Simulation summary

crystal	case	theory	remark	Co 2p3/2 binding energy (referenced to the Fermi level, calibrated to one measured line) [eV]
adsorbate-free Co (0001) facet	surface Co atom (bonded to 9 Co, and to Ti of the adsorbate; level with the adsorbate-free surface's top heavy atom; one of 2 alike) beside the adsorbed product of the step Ti(NMe2)4 → Ti(NMe2)3* + NMe2*, coverage = 1.19/nm2	r2SCAN ΔSCF on r2SCAN+rVV10 geometries	its lab check passed, but had no case like this; its calibration, in a metal, may not carry over; the product may have lower forms; about the mean of a spin-split line	778.40